Computed values

Compound & Space group & Method & Electronic permittivity by r2SCAN & expt. \\
\hline
B2 rubidium iodide & - & r²SCAN & 3.10 & RbI (rocksalt, Fm-3m): electronic permittivity 2.59 (long-wavelength electronic) \\
monoclinic AlH$_{6}$O$_{6}$Sc & P2$_{1}$ & r²SCAN & 2.92 & - \\
hexagonal ISbSr$_{2}$ & P6$_{3}$/mmc & r²SCAN & 5.64 & - \\
orthorhombic KMgPO$_{4}$·H$_{2}$O & Pmn2$_{1}$ & r²SCAN & 2.43 & - \\